DFT results

Q: What does RPBE//rev-vdW-DF2 give for NiCl$_{2}$* + Si* → NiCl* + SiCl* on δ-Ni$_{2}$Si(100) (Ni termination, b < a < c) (remark: the surface itself rearranges; the saddle is only one stage's, and another may be higher; DFT didn't follow the whole path)?
A: The activation barrier from the separately adsorbed reactants is 0.32 eV.

Task: estimate the DFT-PBEsol result for perovskite SrTiO3 with 1 Y for Ti and 1 F for O in 8 formula units (lowest arrangement found, stress-free, space group P1, pseudocubic axes a ≤ b ≤ c, single domain at 0 K and fixed strain) (remark: the same calculation in r2SCAN+rVV10 missed its lab check; the cell is polar, so this may be a frozen ferroelectric's response; omits the quantum motion that keeps real SrTiO3 non-polar).
Answer: lowest principal static permittivity 43.1, middle principal static permittivity 58.5 and highest principal static permittivity 68.7

Q: What does RPBE//r²SCAN+rVV10 give for the reaction Sn(CF3COO)2* + CF3COOH(g) → Sn(CF3COO)3* + H* (on O) at a top Sn atom (originally bonded to 5 O) on (110)-oriented rutile SnO$_{2}$ with a bare surface (1.29 nm² cell) (remark: not checked against measurements; a state may be metastable; sensitive to the slab's thickness)?
A: The reaction energy of the ligand's uptake is -0.19 eV.

Q: What does HSE06-D3(BJ)//r²SCAN+rVV10 give for the reaction Al(CH3)2* + F* + Al(CH3)3(g) → Al(CH3)3* + AlF(CH3)2(g) at a top Al atom (originally bonded to 2 O and 2 F) on F-covered amorphous Al$_{2}$O$_{3}$ (7.2 F atoms/nm²) (1.11 nm² cell) (remark: not checked against measurements; a state may be metastable; one patch of a glass that a learned potential made; the surface is metastable, as it has a lower form)?
A: The reaction energy of the ligand's uptake is 1.19 eV.

Task: estimate the r²SCAN with half a core hole result for an O atom (neighbours Ga at 1.84 Å (which has 4 O), Zn at 1.98 Å (4 O), In at 2.17 Å (5 O), Ga at 2.27 Å (5 O)) in InGaZnO$_{4}$ in a low-density amorphous state at 5.53 g/cm³ (defect-free, quenched sample 1, 1 eV broadening, energy scale calibrated to ZnO's measured peak) (remark: such values missed their lab check; a learned potential made the glass).
Answer: onset of the O K-edge absorption (where the cross-section reaches 0.25 Mb) 532.37 eV, centroid of the O K-edge absorption (over 528 to 548 eV) 539.29 eV, peak energy of the O K-edge absorption (1st of 3 peaks) 534.7 eV, peak energy of the O K-edge absorption (2nd of 3 peaks) 538.8 eV and peak energy of the O K-edge absorption (3rd of 3 peaks) 542.7 eV

Q: What does r²SCAN-D4/SMD//B3LYP-D4 with 12 explicit outer waters give for the aqueous half-reaction [Cu(OH)3(H2O)] + H2O + H⁺ + e⁻ ⇌ [Cu(OH)2(H2O)3] (remark: the method's mean absolute error on like measurements is 0.30 V)?
A: The standard reduction potential vs SHE is 1.54 V.

Q: What does harmonic transition-state theory on RPBE//rev-vdW-DF2 give for the reaction Ru(Cp)* → Ru(cyclo[CCHCHCHCH])* + H* on Ru(10-11)?
A: The log10 of the forward rate constant in s⁻¹ (200 °C) is 0.8, the log10 of the forward rate constant in s⁻¹ (300 °C) is 2.8, the log10 of the forward rate constant in s⁻¹ (400 °C) is 4.2 and the log10 of the backward rate constant in s⁻¹ (300 °C, per site at unit coverages) is 6.9.

Q: What does harmonic transition-state theory on rev-vdW-DF2 give for the reaction BO* → B* + O* on Co/Si-terminated CoSi(100) (remark: this method missed its lab check on barriers)?
A: The log10 of the forward rate constant in s⁻¹ (200 °C) is -4.2, the log10 of the forward rate constant in s⁻¹ (300 °C) is -1.3, the log10 of the forward rate constant in s⁻¹ (400 °C) is 0.8 and the log10 of the backward rate constant in s⁻¹ (300 °C, per site at unit coverages) is 11.0.

Task: estimate the HSE06-D3(BJ)//r²SCAN+rVV10 result for the reaction Mo(CO)6 → MoC6O6(NH2)* (in which the surface's Si-N bond parts, with what it took from the surface in brackets) at a full inhibitor layer of acetic acid (bound by AcOH + NH2* → C2H3O2* + NH3; 4.3 per nm²), less one molecule per cell, on a-Si$_{3}$N$_{4}$ with an areal density of 4.3 per nm² for NH$_{2}$ and 4.3 per nm² for NH (1.16 nm² cell) (remark: not checked against measurements; its edge-sharing tetrahedra may be unusually reactive; one patch of a glass that a learned potential made; the slab has a lower form).
Answer: transition-state energy (relative to the separated reactants) 0.90 eV, activation barrier (from the adsorbed state) 1.55 eV, shift of the transition-state energy by the inhibitor (inhibited less uninhibited surface, each at its best site) 0.02 eV and reaction energy (from the separated reactants to the adsorbed products) -0.72 eV

Task: estimate the DFT-PBEsol result for a Cr-for-B substitution in c-boron arsenide (charge +1, 2 unpaired electrons) (remark: from a small supercell, whose images affect the defect strongly).
Answer: on-site force constant of Cr (in any direction) 16.8 eV/Å²

Task: estimate the r²SCAN+rVV10 result for pseudomorphic Ti/W(110).
Answer: lower principal misfit strain (positive if stretched) (against its own hcp (0001)) -11.8 %, higher principal misfit strain (positive if stretched) (against its own hcp (0001)) 8.0 % and biaxial misfit strain (positive if stretched) (against bcc (110) at the same volume per atom) -2.7 %

Q: What does rev-vdW-DF2 with HSE06 band edges give for an interstitial W atom in HfZrO$_{4}$ (HZO) (P$\bar{1}$) (an ordered alloy, with the pure elements as reservoirs) (remark: a lower state may be missing; not checked against measurements)?
A: The formation energy with Fermi level in mid gap is 4.21 eV and the most stable charge with Fermi level in mid gap is 3 e.

Q: What does r²SCAN-D4/SMD//B3LYP-D4 give for the aqueous-phase peracetic acid oxidation of the Si-Sn bond in a SiH$_{2}$(OH)-SnH$_{3}$ cluster representing SiGeSn (3 further explicit waters, etchant at 1 mol/L, an alternative to the lowest path found, multistep oxidation) (remark: this method missed its lab check; the vibrations don't confirm a saddle)?
A: The Gibbs energy barrier at 25 °C (largest rise from the reactants or any minimum reached first) is 60.8 kJ/mol.

Q: What does RPBE on r²SCAN geometries give for Si dissolved in TiC (titanium carbide) (Fm$\bar{3}$m) (rich limits set by the pure elements or spontaneous vacancies, ignoring other compounds) (remark: the same calculation in r2SCAN missed its lab check; this route is in doubt)?
A: The equilibrium activation energy of diffusion by Ti vacancies, from its most stable site (Ti-rich) is 8.11 eV and the equilibrium activation energy of diffusion by Ti vacancies, from its most stable site (C-rich) is 7.35 eV.

Q: What does ωB97X-D3(BJ) give for the transition state of the gas-phase reaction Si(CH3)3(OCH3) + Si(NH2)(OSiH3)3 → Si(CH3)3(NHSi(OSiH3)3) + CH3OH (singlet path; second reactant: a molecular model of an amino group on oxide; surface modeled: silicon oxynitride)?
A: The H-O distance (forming bond) is 2.04 Å and the H-O Mayer bond order (forming bond) is 0.05.

Task: estimate the TASK on r²SCAN geometries result for GaN (P63mc) with Si on 1.39% of the Ga sites (6.1×10²⁰ cm⁻³) (periodic array of neutral dopants, at the undoped r2SCAN lattice, no spin-orbit coupling) (remark: not checked against measurements).
Answer: Fermi level above the conduction band edge (undoped host with as many electrons in jellium) 0.947 eV

Q: What does HSE06+rVV10 on r²SCAN+rVV10 geometries give for single Ru atom on freestanding pristine monolayer GaS (remark: the same calculation in r2SCAN+rVV10 missed its lab check)?
A: The binding energy (at its deepest site, against the free atom, positive if bound) is 4.75 eV.

Q: What does ωB97M-V//r²SCAN+rVV10 give for the reaction O-HfCl3* + iPrOH → O-HfCl2(OiPr)* + HCl (co-reactant's ligand exchange; following O-H* + HfCl4 → O-HfCl3* + HCl; the grafted Hf is bonded to one O and one OH of the surface) on hydroxylated α-cristobalite SiO$_{2}$(101) with 4.9 single silanols per nm² (1.63 nm² cell) (remark: not checked against measurements)?
A: The adsorption energy before reaction (negative if bound) is -1.28 eV, the reaction energy (from the separated reactants to the separated products) is 0.00 eV, the reaction energy (from the separated reactants to the separated products, at the best site found) is -0.11 eV, the reaction energy (from the separated reactants to the adsorbed products, before desorption) is -0.23 eV and the desorption energy of the gaseous product is 0.22 eV.

Q: What does DFT (LDA) give for SrHfO$_{3}$ (perovskite, 8 f.u.) with Ta-for-Hf substitution (×2) and Sr vacancy (×1) (lowest arrangement found, stress-free, space group P1, pseudocubic axes a ≤ b ≤ c) (remark: the same calculation in PBEsol on the r2SCAN+rVV10 structure missed its lab check)?
A: The optical permittivity along a is 4.57, the optical permittivity along b is 4.56 and the optical permittivity along c is 4.62.

Task: estimate the HSE06 on r²SCAN geometries result for an In atom (bonded to 5 O; 2.83 Å from the defect) at interstitial H (charge +1; as a hydroxyl; nearest metals Ga at 2.2 Å, Ga at 2.5 Å, Ga at 2.7 Å, In at 2.8 Å and Ga at 3.3 Å) in amorphous InGaZnO_x (In/Ga/Zn molar ratio 2/2/1) (remark: such values missed their lab check, which had only other elements; a learned potential made the glass).
Answer: quadrupole coupling C_Q of ¹¹⁵In 261 MHz

Q: What does r²SCAN + transition-state theory with r²SCAN vibrations give for an Y vacancy in YSi (yttrium monosilicide) (Cmcm) (remark: this method missed its lab check on diffusion in compounds)?
A: The log10 of the defect's own diffusion coefficient in cm²/s at 300 °C (along a) is -20.4.

Task: estimate the DFT (r2SCAN) result for a Zn atom (with a share of the trapped electrons; neighbours O at 1.99, 2.00 and 2.08 Å; nearest metal Ga at 2.39 Å; 1.59 Å from the defect) at an O vacancy (charge 0; the missing O was bonded to 1 Ga and 2 Zn; nearest metals Ga at 1.4 Å, Zn at 1.6 Å, Zn at 2.2 Å, Ga at 3.1 Å and Ga at 3.5 Å) in a-Ga-Zn-O (cation ratio Ga:Zn = 1:1) (remark: a learned potential made the glass).
Answer: gain of s electrons in the atom's sphere (relative to the same atom without the defect) 0.06

Q: What does r²SCAN+rVV10 give for the ligand transfer F* + Si(CH3)4 → CH3* + SiF(CH3)3, which hands CH3 to a top Sn atom (originally bonded to 6 F) on (001) surface of SnF$_{4}$ (1.65 nm² cell)?
A: The length of the new C-Sn bond in the product is 2.10 Å.

Task: estimate the r²SCAN+rVV10//rev-vdW-DF2 result for Rh(CH$_{2}$CHCH$_{2}$)$_{3}$(a) → Rh(CH$_{2}$CHCH$_{2}$)$_{2}$(a) + CH$_{2}$CHCH$_{2}$(a) on Rh(111) precovered with 3.8 × 10¹⁴ NH/cm² (1.57 nm² cell) (remark: the same calculation in rev-vdW-DF2 missed its lab check on clean surfaces' barriers; only an estimate, as no saddle converged; the slab's lower magnetic state isn't used).
Answer: activation barrier from the adsorbed reactant 0.44 eV